Within r2SCAN, a Ga atom (with a share of the trapped electrons; neighbours O at 1.92, 1.92 and 1.96 Å; nearest metal Zn at 2.51 Å; 1.74 Å from the defect) at an O vacancy (charge 0; the missing O was bonded to 1 In, 2 Ga and 1 Zn; nearest metals Zn at 1.5 Å, Ga at 1.7 Å, Ga at 2.3 Å, In at 2.4 Å and Ga at 3.7 Å) in low-density amorphous InGaZnO4 (5.53 g/cm³) (remark: not checked against measurements; a learned potential made the glass; with the core hole its sign may differ) is found to have an initial-state contribution to the Ga 1s binding energy shift from the average over Ga atoms in the defect-free film of 0.32 eV and an initial-state ΔBE(Ga 1s) vs. the same atom without the defect of -0.06 eV.
A Ga atom (bonded to 4 O; 3.50 Å from the defect) at an O vacancy holding one H (charge -1; as H on metal; the missing O was bonded to 1 In, 1 Ga and 2 Zn; nearest metals In at 1.8 Å, Zn at 2.0 Å, Zn at 2.3 Å, Ga at 2.7 Å and Ga at 3.5 Å) in amorphous 2:1:1 indium-gallium-zinc oxide was studied in r2SCAN (remark: not checked against measurements; a learned potential made the glass; it may ionize in a larger cell; metals trap two of the electrons, and in HSE06 such forms are almost never as stable as charge +1; without the cell's charged background, about 0.2 eV higher per unit of positive charge; with the core hole its sign may differ), where its initial-state contribution to the Ga 1s binding energy shift from the average over Ga atoms in the defect-free film equals -0.07 eV and its initial-state ΔBE(Ga 1s) vs. the same atom without the defect equals 0.03 eV.
Within r2SCAN, a Ga atom (bonded to 4 O; 2.34 Å from the defect) at an O vacancy holding one H (charge -1; as H on metal; the missing O was bonded to 3 Ga; nearest metals Ga at 1.5 Å, Ga at 1.6 Å, Ga at 2.1 Å, Ga at 2.7 Å and Ga at 3.4 Å) in amorphous 1:4:1 indium-gallium-zinc oxide (remark: not checked against measurements; a learned potential made the glass; metals trap two of the electrons, and in HSE06 such forms are almost never as stable as charge +1; without the cell's charged background, about 0.2 eV higher per unit of positive charge; with the core hole its sign may differ) is found to have an initial-state contribution to the Ga 1s binding energy shift from the average over Ga atoms in the defect-free film of -0.28 eV and an initial-state ΔBE(Ga 1s) vs. the same atom without the defect of 0.07 eV.
A Ga atom (bonded to 4 O; 3.94 Å from the defect) at an O vacancy holding two H (charge +2; as one H on metal and a hydroxyl; the missing O was bonded to 3 In and 1 Ga; nearest metals In at 2.1 Å, Ga at 2.1 Å, In at 2.4 Å, In at 2.6 Å and In at 3.3 Å) in amorphous ternary oxide containing indium and gallium in a mole ratio of 2 to 1 was studied in r2SCAN (remark: not checked against measurements; a learned potential made the glass; without the cell's charged background, about 0.2 eV higher per unit of positive charge; with the core hole its sign may differ), where its initial-state contribution to the Ga 1s binding energy shift from the average over Ga atoms in the defect-free film equals 0.35 eV and its initial-state ΔBE(Ga 1s) vs. the same atom without the defect equals 0.04 eV.